Calculated properties

PBE0-D3(BJ) gives gaseous WCl3(NMe2)3 a shortest W-Cl distance (centre to ligand) of 2.359 Å, a longest W-Cl distance (centre to ligand) of 2.390 Å, a shortest W-N distance (centre to ligand) of 1.947 Å, a longest W-N distance (centre to ligand) of 1.968 Å, an intrinsic atomic orbital charge on the central W of 1.47 e and a Bader charge on the central W of 2.62 e. ωB97X-D3(BJ) gives gaseous WCl5(NH2)⁻ (doublet, anion of: amidopentachlorotungsten) a shortest W-Cl distance (center to ligand) of 2.338 Å, a longest W-Cl distance (center to ligand) of 2.410 Å, a W-N distance of 1.926 Å, a smallest Cl-W-Cl angle of 86 degrees, a largest Cl-W-Cl angle of 173 degrees and a smallest Cl-W-N angle of 86 degrees. ωB97X-D3(BJ) predicts that gaseous WCl5(AsH3) (name: (arsine)pentachlorotungsten) has a shortest W-Cl distance (center to ligand) of 2.263 Å, a longest W-Cl distance (center to ligand) of 2.318 Å, a W-As distance of 2.629 Å, a smallest As-W-Cl angle of 76 degrees, a largest As-W-Cl angle of 175 degrees and a smallest Cl-W-Cl angle of 89 degrees. ωB97X-D3(BJ) predicts that gaseous WCl3⁺ (triplet, cation of: tungsten trichloride) (remark: a ground state's spin is unsure) has a shortest W-Cl distance (center to ligand) of 2.167 Å, a longest W-Cl distance (center to ligand) of 2.187 Å, a smallest Cl-W-Cl angle of 114 degrees and a largest Cl-W-Cl angle of 131 degrees. ωB97X-D3(BJ) predicts that gaseous WCl3(NH2)⁻ (quartet, anion of: amidotrichlorotungsten) has a shortest W-Cl distance (center to ligand) of 2.362 Å, a longest W-Cl distance (center to ligand) of 2.406 Å, a W-N distance of 1.945 Å, a smallest Cl-W-Cl angle of 94 degrees, a largest Cl-W-Cl angle of 165 degrees and a smallest Cl-W-N angle of 90 degrees. PBE0-D3(BJ) predicts that gaseous WCl5(NEt2) has a shortest W-Cl distance (centre to ligand) of 2.303 Å, a longest W-Cl distance (centre to ligand) of 2.327 Å, a W-N distance (centre to ligand) of 1.928 Å, an intrinsic atomic orbital charge on the central W of 1.41 e and a Bader charge on the central W of 2.62 e. ωB97X-D3(BJ) predicts that gaseous WCl6⁻ (doublet, anion of: tungsten hexachloride) has a shortest W-Cl distance (center to ligand) of 2.325 Å, a longest W-Cl distance (center to ligand) of 2.338 Å, a smallest Cl-W-Cl angle of 89 degrees and a largest Cl-W-Cl angle of 180 degrees. PBE0-D3(BJ) gives gaseous WCl5(OiPr) a shortest W-Cl distance (centre to ligand) of 2.296 Å, a longest W-Cl distance (centre to ligand) of 2.327 Å, a W-O distance (centre to ligand) of 1.801 Å, an intrinsic atomic orbital charge on the central W of 1.48 e and a Bader charge on the central W of 2.74 e. ωB97X-D3(BJ) predicts that gaseous WCl5(SMe2)⁺ (singlet, cation of: pentachloro(dimethyl sulfide)tungsten) has a shortest W-Cl distance (center to ligand) of 2.200 Å, a longest W-Cl distance (center to ligand) of 2.261 Å, a W-S distance of 2.619 Å, a smallest Cl-W-Cl angle of 89 degrees, a largest Cl-W-Cl angle of 166 degrees and a smallest Cl-W-S angle of 83 degrees. PBE0-D3(BJ) predicts that gaseous WCl5(py) (py: pyridine) has a shortest W-Cl distance (centre to ligand) of 2.262 Å, a longest W-Cl distance (centre to ligand) of 2.325 Å, a W-N distance (centre to ligand) of 2.268 Å, an intrinsic atomic orbital charge on the central W of 1.28 e and a Bader charge on the central W of 2.40 e. ωB97X-D3(BJ) gives gaseous WCl5(OH) (name: pentachloro(hydroxo)tungsten) a shortest W-Cl distance (center to ligand) of 2.267 Å, a longest W-Cl distance (center to ligand) of 2.327 Å, a W-O distance of 1.842 Å, a smallest Cl-W-Cl angle of 86 degrees, a largest Cl-W-Cl angle of 177 degrees and a smallest Cl-W-O angle of 83 degrees.